Simulation summary

WC predicts that NiAu3 (P4/mmm, no. 123) has an electronic density of states near the Fermi level (within about 0.2 eV) of 0.559 states/eV per atom and an average band velocity magnitude at E_F of 5.282 10⁵ m/s.
r²SCAN predicts that Ti2Al (I4/mcm, no. 140) has an electronic density of states near the Fermi level (within about 0.2 eV) of 1.047 states/eV per atom, a Drude plasma energy ħω_p averaged over directions of 3.544 eV, a basal-plane Drude plasma energy ħω_p of 3.031 eV, a c-axis unscreened plasma energy of 4.394 eV, a ⟨ρλ⟩ (orientational average) of 11.66 10⁻¹⁶ Ω m² and a basal-plane ρλ of 14.69 10⁻¹⁶ Ω m².
GGA-PBEsol predicts that SrHg3Ga (I4mm, no. 107) ([100] axis strained uniaxially by -0.75%) has an electronic density of states near the Fermi level (within about 0.2 eV) of 0.421 states/eV per atom, a strain-induced change in total energy of 0.166 meV per atom and an applied uniaxial stress (σ > 0 for tension) of -0.340 GPa.
HSE gives Rb4PbP2 (R-3m, no. 166) an electronic density of states near the Fermi level (within about 0.2 eV) of 0.870 states/eV per atom, a polycrystalline shear modulus in the Voigt-Reuss-Hill approximation of 5.94 GPa, a polycrystalline Young's modulus (Hill) of 15.09 GPa, a single-crystal elastic constant C11 of 21.31 GPa, a single-crystal elastic constant C12 of 8.27 GPa and a single-crystal elastic constant C13 of 5.30 GPa.
HSE predicts that Y2CuZnP2O2 (P-4m2, no. 115) has an electronic density of states near the Fermi level (within about 0.2 eV) of 0.165 states/eV per atom, a polycrystalline shear modulus in the Voigt-Reuss-Hill approximation of 42.66 GPa, a polycrystalline Young's modulus (Hill) of 110.3 GPa, a single-crystal elastic constant C11 of 188.8 GPa, a single-crystal elastic constant C12 of 60.26 GPa and a single-crystal elastic constant C13 of 53.20 GPa.
GGA-PBEsol predicts that Pt2Cu5Ni (I4/mmm, no. 139) (+2% (100) biaxial strain, out-of-plane dimension fixed) (remark: doubtful: the average over energy may be far from the value at the Fermi level itself, and can even change the other way) has an electronic density of states near the Fermi level (within about 0.2 eV) of 0.794 states/eV per atom.
HSE predicts that YTiInGa (F-43m, no. 216) (remark: not the ground state) has an electronic density of states near the Fermi level (within about 0.2 eV) of 0.390 states/eV per atom, a spin polarisation near the Fermi level of 18.15 % and a highest spin moment of any atom of 1.599 Bohr magnetons.
PBEsol+SOC predicts that Ni2In (Fd-3m, no. 227) (using the Cu2In cell parameters) has an electronic density of states near the Fermi level (within about 0.2 eV) of 1.446 states/eV per atom and a highest spin moment of any atom of 0.001 Bohr magnetons.
r²SCAN+SOC gives NiAs-type SnCu (biaxially strained by -1% in the (0001) plane) an electronic density of states near the Fermi level (within about 0.2 eV) of 0.316 states/eV per atom, an average band velocity magnitude at E_F of 11.71 10⁵ m/s, a strain-induced change in total energy of 2.040 meV per atom and an avg. in-plane stress (+ = tension) of -1.754 GPa.
GGA-PBEsol gives TiW3B4 (Pmm2, no. 25) an electronic density of states near the Fermi level (within about 0.2 eV) of 0.340 states/eV per atom, a polycrystalline shear modulus in the Voigt-Reuss-Hill approximation of 222.4 GPa, a polycrystalline Young's modulus (Hill) of 544.0 GPa, a VRH Poisson's ratio of 0.223, a longitudinal sound velocity v_l (polycrystalline) of 6.900 km s⁻¹ and a transverse elastic wave velocity in the polycrystal of 4.120 km s⁻¹.
GGA-PBEsol gives TiAuZnGa (Pmmm) an electronic density of states near the Fermi level (within about 0.2 eV) of 0.554 states/eV per atom, an average band velocity magnitude at E_F of 4.433 10⁵ m/s, a polycrystalline shear modulus in the Voigt-Reuss-Hill approximation of 57.12 GPa, a polycrystalline Young's modulus (Hill) of 150.2 GPa, a VRH Poisson's ratio of 0.314 and a longitudinal sound velocity v_l (polycrystalline) of 4.530 km s⁻¹.
r²SCAN predicts that V4GaGe (P4/mmm, no. 123) (biaxially strained by -1% in the (001) plane) has an electronic density of states near the Fermi level (within about 0.2 eV) of 0.693 states/eV per atom, a strain-induced change in total energy of 2.802 meV per atom and an avg. in-plane stress (+ = tension) of -3.498 GPa.
r²SCAN gives CdZr (P4/nmm) an electronic density of states near the Fermi level (within about 0.2 eV) of 0.686 states/eV per atom, an average band velocity magnitude at E_F of 4.146 10⁵ m/s, a Drude plasma energy ħω_p averaged over directions of 4.559 eV, a basal-plane Drude plasma energy ħω_p of 4.891 eV, a c-axis unscreened plasma energy of 3.809 eV and a ⟨ρλ⟩ (orientational average) of 13.16 10⁻¹⁶ Ω m².
GGA-PBEsol gives CaLaIr2 (Fm-3m, no. 225) an electronic density of states near the Fermi level (within about 0.2 eV) of 0.536 states/eV per atom, an average band velocity magnitude at E_F of 6.373 10⁵ m/s, a Drude plasma energy ħω_p averaged over directions of 5.684 eV and a ⟨ρλ⟩ (orientational average) of 11.14 10⁻¹⁶ Ω m².
WC gives RbF2 (I4/mmm) an electronic density of states near the Fermi level (within about 0.2 eV) of 1.384 states/eV per atom and an average band velocity magnitude at E_F of 1.238 10⁵ m/s.
GGA-PBEsol predicts that Ir2GaAl (P4/mmm, no. 123) has an electronic density of states near the Fermi level (within about 0.2 eV) of 0.392 states/eV per atom, an average band velocity magnitude at E_F of 3.472 10⁵ m/s, a polycrystalline shear modulus in the Voigt-Reuss-Hill approximation of 67.23 GPa, a polycrystalline Young's modulus (Hill) of 184.9 GPa, a single-crystal elastic constant C11 of 291.0 GPa and a single-crystal elastic constant C12 of 225.8 GPa.
GGA-PBEsol predicts that TiCu3 (Pm-3m, no. 221) has an electronic density of states near the Fermi level (within about 0.2 eV) of 1.464 states/eV per atom, an average band velocity magnitude at E_F of 2.259 10⁵ m/s, a spin polarisation near the Fermi level of 25.31 % and a highest spin moment of any atom of 0.542 Bohr magnetons.
LDA gives TiRh7 (Fm-3m, no. 225) (biaxially strained by +3% in the (001) plane) an electronic density of states near the Fermi level (within about 0.2 eV) of 0.911 states/eV per atom, a strain-induced change in total energy of 31.99 meV per atom and an avg. in-plane stress (+ = tension) of 12.22 GPa.
GGA-PBEsol gives Sr2Au4ZnGaIn2 (C222) an electronic density of states near the Fermi level (within about 0.2 eV) of 0.465 states/eV per atom, a polycrystalline shear modulus in the Voigt-Reuss-Hill approximation of 13.21 GPa, a polycrystalline Young's modulus (Hill) of 37.36 GPa, a VRH Poisson's ratio of 0.414, a longitudinal sound velocity v_l (polycrystalline) of 3.039 km s⁻¹ and a transverse elastic wave velocity in the polycrystal of 1.165 km s⁻¹.
GGA-PBEsol predicts that Sc2ZrN3 (Immm, no. 71) has an electronic density of states near the Fermi level (within about 0.2 eV) of 0.183 states/eV per atom, a polycrystalline shear modulus in the Voigt-Reuss-Hill approximation of 175.6 GPa, a polycrystalline Young's modulus (Hill) of 421.1 GPa, a Drude plasma energy ħω_p averaged over directions of 5.665 eV, a ⟨ρλ⟩ (orientational average) of 13.18 10⁻¹⁶ Ω m² and a VRH Poisson's ratio of 0.199.
r²SCAN gives Hf2SnAs3 (P-4m2, no. 115) (using the Hf2GeAs3 cell parameters) an electronic density of states near the Fermi level (within about 0.2 eV) of 0.240 states/eV per atom, a Drude plasma energy ħω_p averaged over directions of 4.206 eV, a basal-plane Drude plasma energy ħω_p of 4.937 eV, a c-axis unscreened plasma energy of 2.080 eV, a ⟨ρλ⟩ (orientational average) of 22.40 10⁻¹⁶ Ω m² and a basal-plane ρλ of 17.73 10⁻¹⁶ Ω m².
r²SCAN predicts that PtCu2 (P-62m, no. 189) (using the NiCu2 cell parameters) has an electronic density of states near the Fermi level (within about 0.2 eV) of 0.384 states/eV per atom.
HSE predicts that ZrMoGe2Sb2 (P4mm, no. 99) has an electronic density of states near the Fermi level (within about 0.2 eV) of 0.219 states/eV per atom.
SCAN predicts that ZrNi5 (Cmmm, no. 65) (using the TiNi5 cell parameters) has an electronic density of states near the Fermi level (within about 0.2 eV) of 0.887 states/eV per atom.
SCAN gives CuO (P4_2/mmc, no. 131) an electronic density of states near the Fermi level (within about 0.2 eV) of 0.533 states/eV per atom and an average band velocity magnitude at E_F of 3.096 10⁵ m/s.
MN15-L predicts that ZnPd2Cu (Fm-3m, no. 225) (biaxially strained by +1.6% in the (110) plane) has an electronic density of states near the Fermi level (within about 0.2 eV) of 0.168 states/eV per atom and an average band velocity magnitude at E_F of 9.994 10⁵ m/s.
HSE gives SmIrPt (Imma, no. 74) (using the LaIrPt cell parameters) an electronic density of states near the Fermi level (within about 0.2 eV) of 0.950 states/eV per atom, a spin polarisation near the Fermi level of 50.49 % and a highest spin moment of any atom of 5.310 Bohr magnetons.
MGGAC gives BaLaFeO4 (I4mm) an electronic density of states near the Fermi level (within about 0.2 eV) of 0.096 states/eV per atom, a spin polarisation near the Fermi level of -45.14 % and a highest spin moment of any atom of 4.059 Bohr magnetons.
optB86b-vdW gives Co2Ni4In2BC (I4/mmm) an electronic density of states near the Fermi level (within about 0.2 eV) of 0.673 states/eV per atom, a spin polarisation near the Fermi level of -5.07 % and a highest spin moment of any atom of 0.504 Bohr magnetons.
r²SCAN predicts that BaMgAg (P4/nmm, no. 129) has an electronic density of states near the Fermi level (within about 0.2 eV) of 0.793 states/eV per atom.
SOGGA gives HfCuNiAl (P6_3mc, no. 186) an electronic density of states near the Fermi level (within about 0.2 eV) of 0.561 states/eV per atom.
HSE gives MgCo2In (Fm-3m, no. 225) an electronic density of states near the Fermi level (within about 0.2 eV) of 0.303 states/eV per atom and an average band velocity magnitude at E_F of 7.362 10⁵ m/s.